DFT results

Q: What does HSE give for a neutral N interstitial in Nb15In (space group Pm-3m) (32-atom cell, Nb-rich) (remark: doubtful: it includes the strain energy of another functional's geometry)?
A: The formation energy is -2.38 eV.

Task: estimate the GGA-PBEsol result for a neutral Ti-on-Cu antisite (12-fold site) in Ti3Cu4Si2 (space group P-62m) (27-atom cell, from the pure elements).
Answer: formation energy 0.65 eV

Task: estimate the optB86b-vdW result for a neutral hydrogen interstitial (H_i) in Ti4Pt3 (space group R-3, #148) (28-atom cell, Ti-rich) (remark: doubtful: it includes the strain energy of another functional's geometry).
Answer: formation energy 0.18 eV

Q: What does PET-OMAD-S (machine-learned potential) give for a neutral vacancy on the germanium sublattice (VGe) (site 3 of 3) in Y2Pt3PdGe4 (space group P-4m2, #115) (30-atom cell, from the pure elements)?
A: The formation energy is 2.18 eV.

Task: estimate the GGA-PBEsol result for a neutral vacancy on the arsenic sublattice (VAs) in HfTiAsP (space group P6_3mc, #186) (32-atom cell, from the pure elements).
Answer: formation energy 3.61 eV

Q: What does GGA-PBEsol give for a neutral Sc vacancy (next to 2 Ir) in Sc2IrPtIn4 (space group Amm2) (24-atom cell, from the pure elements)?
A: The formation energy is 2.77 eV.

Q: What does r²SCAN give for a neutral manganese antisite on the nickel site (Mn_Ni) (site 2 of 5) in VMnNi14 (space group P4/mmm, #123) (32-atom cell, from the pure elements) (remark: doubtful)?
A: The formation energy is -0.77 eV.

Q: What does TM give for a neutral vacancy on the tungsten sublattice (VW) (site 1 of 2) in W4Mo3 (space group C2/m, #12) (28-atom cell, Mo-rich) (remark: doubtful: it includes the strain energy of another functional's geometry)?
A: The formation energy is 3.92 eV.

Q: What does GGA-PBEsol give for a neutral vacancy on the aluminum sublattice (VAl) in Ta2CoAl3 (space group P6_3/mmc, #194) (36-atom cell, from the pure elements)?
A: The formation energy is 3.02 eV.

Q: What does r²SCAN give for a neutral vacancy on the aluminum sublattice (VAl) in Ga4Al3Sb7 (space group R3, #146) (28-atom cell, from the pure elements)?
A: The formation energy is 2.86 eV.

Task: estimate the optB88-vdW result for a neutral platinum interstitial (Pt_i) in SrZr2Pt2 (space group I4/mmm, #139) (25-atom cell, from the pure elements) (remark: doubtful: it includes the strain energy of another functional's geometry).
Answer: formation energy -0.35 eV

Q: What does BEEF-vdW give for a neutral As vacancy (next to 3 Hf and 3 Sr) in SrHf3As4 (space group P63/mmc) (48-atom cell, from the pure elements) (remark: doubtful: it includes the strain energy of another functional's geometry)?
A: The formation energy is 2.91 eV.

Q: What does LDA give for a neutral boron interstitial (B_i) in La8SnSb3Te4 (space group R-3m, #166) (32-atom cell, from the pure elements) (remark: doubtful: it includes the strain energy of another functional's geometry)?
A: The formation energy is 2.21 eV.

Task: estimate the HSE result for a neutral Ga vacancy in Hf5Ga2C3 (space group C2/m) (30-atom cell, from the pure elements) (remark: doubtful: it includes the strain energy of another functional's geometry).
Answer: formation energy 3.07 eV

Task: estimate the GGA-PBEsol result for a neutral scandium antisite on the antimony site (ScSb) (site 1 of 3) in Sc4Sb3Se (space group Pmm2, #25) (32-atom cell, from the pure elements).
Answer: formation energy 3.73 eV

Q: What does r²SCAN give for a neutral bismuth antisite on the phosphorus site (BiP) in Bi3PS3 (space group P2_1/m, #11) (28-atom cell, from the pure elements)?
A: The formation energy is 0.76 eV.